DFT results

At the MS0 level, a (1 0 0) slab of B$_2$NP (No. 31) (12.9 Å slab) shows a calculated band-gap energy of 1.56 eV.
At the HSE12 level, Mn$_2$FeGa intermetallic (No. 225) shows a calculated band-gap energy of 0.00 eV.
According to vdW-DF3-opt1, MgYHgTl intermetallic (No. 216) has a calculated band-gap energy of 0.00 eV.
According to LDA, CrB-type SrGe (Cmcm) has a calculated band-gap energy of 0.00 eV.
At the PBEsol level, a (10$\bar{1}$0) slab of Sc$_2$Ni$_3$Zn intermetallic (No. 194) (8.6 Å slab) shows a calculated band-gap energy of 0.00 eV.
At the HSE06 level, a Ta2NbWRu2(100) slab (Cmmm) (4.4-Å-thick slab) shows a calculated band-gap energy of 0.00 eV.
According to HSE06, SnPb intermetallic (No. 119) has a calculated band-gap energy of 0.00 eV.
According to mBEEF, Pt$_4$In intermetallic (No. 87) has a calculated band-gap energy of 0.00 eV.
At the r2SCAN level, Cd$_2$ZnWO$_6$ (cadmium zinc tungsten oxide) (No. 14) shows a calculated band-gap energy of 2.85 eV.
According to rev-vdW-DF2, a (1 0 0) slab of VWRu intermetallic (No. 129) (7.6 Å slab) has a calculated band-gap energy of 0.00 eV.
At the HSE12 level, a (0 0 1) slab of Au$_5$Zn$_2$ intermetallic (No. 15) (7.3 Å slab) shows a calculated band-gap energy of 0.00 eV.
According to HSE06, a (10$\bar{1}$0) slab of La$_3$PdSn$_3$Ge$_2$ (lanthanum palladium tin germanide) (No. 189) (13.2 Å slab) has a calculated band-gap energy of 0.00 eV.
According to HSE06, a (10$\bar{1}$0) slab of Pd$_2$AuAgSn$_4$ intermetallic (No. 164) (10.8 Å slab) has a calculated band-gap energy of 0.00 eV.
At the GAM level, a (1 1 0) slab of B2 RhGa (10.6 Å slab) shows a calculated band-gap energy of 0.00 eV.
According to HSE12, a (0001) slab of ScAl$_2$Si$_2$ (scandium aluminum silicide) (No. 164) (18.5 Å slab) has a calculated band-gap energy of 0.00 eV.
At the rev-vdW-DF2 level, a 2D sheet of CdGeBr$_4$ (No. 12) (thickness 1 layer) shows a calculated band-gap energy of 2.64 eV.